Simulation summary

With PBEsol, we obtain for a (0001) film of Ba (about 14 Å thick, with Eu for the outermost Ba) a DOS spin polarization near EF of 38.84 % and a maximum atom-resolved spin moment of 7.211 μB. Calculations on the (101) surface of Fe8Si (space group I4/mmm) (12.5 Å film) with r²SCAN yield a DOS spin polarization near EF of -44.39 % and a maximum atom-resolved spin moment of 3.050 μB.